{"formula": "Ga2Al2PNSb2", "sg": "P2, monoclinic", "xc": "MACE-MPA-0 (machine-learned potential)", "volume [Å³/atom]": 21.6}
{"formula": "GaAl2P2Sb", "sg": "P3m1, trigonal", "case": "neutral Sb-on-Ga antisite (Sb_Ga), 24-atom cell, from the pure elements", "xc": "MACE-MPA-0 (machine-learned potential)", "defect formation energy [eV]": 1.67}
{"formula": "Ta2NbN3", "sg": "P-62c", "xc": "DFT (PBEsol)", "remark": "doubtful: it includes the strain energy of another functional's geometry", "energy of formation [eV/atom]": -1.32}
{"formula": "Li2TaNbO6", "sg": "R3, rhombohedral", "xc": "CHGNet 0.3.0 (machine-learned potential)", "volume [Å³/atom]": 11.6}
{"formula": "ordered AlAs0.25Sb0.75", "sg": "I-42m, tetragonal", "xc": "HSE06@PBE", "calculated widest gap near the Fermi level [eV]": 1.641, "calculated gap between filled and empty levels [eV]": 1.641}
{"formula": "BaMnCoAs2", "sg": "I-4m2, tetragonal", "xc": "SevenNet-l3i5 (machine-learned potential)", "remark": "without LO-TO splitting", "top optical phonon [cm-1]": 231}
{"formula": "TiCuSb(10-10)", "sg": "P6_3/mmc, hexagonal", "case": "7.8 Å film", "xc": "DFT (PBEsol)", "surface energy [J/m2]": 1.10}
{"formula": "ScAuGe(11-20)", "sg": "P6_3mc, hexagonal", "case": "4.4 Å film", "xc": "r2SCAN meta-GGA", "remark": "doubtful: it includes the strain energy of another functional's geometry", "surface energy [J/m2]": 1.31}
{"formula": "BiSbSe3", "sg": "R3m", "xc": "HSEsol", "remark": "doubtful: the step to a band edge, which was taken from another method's bands, may not hold here", "calculated band gap [eV]": 0.15}
{"formula": "MoS2", "case": "Sb at the S position (Sb_S) in a sheet, 12.5% Sb", "xc": "DFT (PBE)", "net spin moment of the cell [μB]": 1, "largest spin moment on one atom [μB]": 0.172}
{"formula": "ordered Sc0.8In0.2N", "sg": "Immm, orthorhombic", "xc": "r2SCAN meta-GGA", "calculated smallest direct gap [eV]": 1.217}
{"formula": "GaBP2(11-20)", "sg": "P3m1, trigonal", "case": "7.0 Å film", "xc": "GLLB-SC", "calculated band gap [eV]": 1.68}
{"formula": "CsBrF", "sg": "I4/mmm", "case": "(110) surface, 9.1 Å film", "xc": "DFT (PBEsol)", "calculated smallest direct gap [eV]": 2.673}
{"formula": "ordered Cs0.25Rb0.75(110)", "sg": "Fm-3m, cubic", "case": "8.0 Å film", "xc": "DFT (PBEsol)", "surface energy [J/m2]": 0.09}
{"formula": "GaSbP6(11-20)", "sg": "R3m, rhombohedral", "case": "14.5 Å film", "xc": "DFT (PBEsol)", "mean distance to the nearest neighbour [Å]": 2.298, "distance between the film's outermost nuclei [Å]": 14.02, "shortest distance between two atoms [Å]": 2.184}
{"formula": "Li4Ag2InBi(11-20)", "sg": "R3m, rhombohedral", "case": "9.3 Å film", "xc": "DFT (PBEsol)", "surface energy [J/m2]": 0.70}
{"formula": "La2FeAlO6", "sg": "R-3, rhombohedral", "xc": "DFT (PBEsol)", "remark": "not the ground state", "largest spin moment on one atom [μB]": 3.963}
{"formula": "Co6MoSi6", "sg": "P6/mmm, hexagonal", "xc": "DFT (PBE)", "lattice constant a [Å]": 4.833, "lattice constant c [Å]": 7.481, "density [g/cm³]": 6.782, "mean distance to the nearest neighbour [Å]": 2.363, "shortest distance between two atoms [Å]": 2.333}
{"formula": "HfGeZrTiO8", "sg": "I-4", "xc": "DFT (PBEsol)", "hole mass (harmonic mean over directions) [m_e]": 2.020, "shear modulus (Hill average) [GPa]": 49.13, "Young's modulus (Hill average) [GPa]": 137.3, "elastic constant C11 [GPa]": 400.6, "elastic constant C12 [GPa]": 185.6, "elastic constant C13 [GPa]": 128.4}
{"formula": "Ga2AlInO6", "sg": "R3, rhombohedral", "xc": "SevenNet-l3i5 (machine-learned potential)", "volume [Å³/atom]": 10.4}
{"formula": "IrNiGaBi(100)", "sg": "Pmn2_1, orthorhombic", "case": "7.8 Å film", "xc": "r²SCAN+rVV10", "remark": "doubtful: it includes the strain energy of another functional's geometry", "surface energy [J/m2]": 1.20}
{"formula": "GaSe", "case": "Ge at the Ga position (Ge_Ga) in a sheet, 1 in 18", "xc": "PBEsol+D3(BJ)", "work function [eV]": 4.15}
{"formula": "ordered W0.5Mo0.5Si2(100)", "sg": "C2/m, monoclinic", "case": "11.7 Å film", "xc": "AM05", "remark": "doubtful: it includes the strain energy of another functional's geometry", "surface energy [J/m2]": 2.87}
{"formula": "RhCo", "sg": "P-6m2, hexagonal", "xc": "SevenNet-l3i5 (machine-learned potential)", "elastic constant C44 [GPa]": 67.83}
{"formula": "Fe2CoNi", "sg": "P4/mmm, tetragonal", "xc": "DFT-LDA", "remark": "without LO-TO splitting", "top optical phonon [cm-1]": 260}
{"formula": "ordered GaTe0.5Se0.5", "sg": "P6_3mc, hexagonal", "case": "two-dimensional (2D) nanosheet, 1 layer", "xc": "r²SCAN+D3(BJ)", "cleavage energy [J/m2]": 0.26}
{"formula": "K2AgAuO4", "sg": "P-1, triclinic", "xc": "WC", "remark": "doubtful: the gap is so narrow that the bands may be inverted", "mean electron mass [m_e]": 0.75}
{"formula": "SrTe2O6", "sg": "Cmcm, orthorhombic", "xc": "MACE-MPA-0 (machine-learned potential)", "energy of formation [eV/atom]": -1.68}
{"formula": "BeZn2S3(11-20)", "sg": "P3m1, trigonal", "case": "3.7 Å film", "xc": "r2SCAN meta-GGA", "surface energy [J/m2]": 0.39}
{"formula": "TaNb3N4", "sg": "Imm2", "xc": "DFT (PBEsol)", "density of states within about 0.2 eV of the Fermi level [states/eV per atom]": 0.197, "shear modulus (Hill average) [GPa]": 215.3, "Young's modulus (Hill average) [GPa]": 535.2}
{"formula": "Gd2O2Se", "sg": "I4/mmm", "xc": "DFT (PBEsol)", "lattice constant a [Å]": 3.823, "lattice constant c [Å]": 12.09, "density [g/cm³]": 7.992, "mean distance to the nearest neighbour [Å]": 2.447, "shortest distance between two atoms [Å]": 2.238}
{"formula": "Pt3Se4Te2", "sg": "P3m1, trigonal", "case": "Bi at the Pt position (Bi_Pt) (site 2 of 3), 1 in 12", "xc": "PBE+D3(BJ)", "density of states within about 0.4 eV of the Fermi level [states/eV per atom]": 0.327}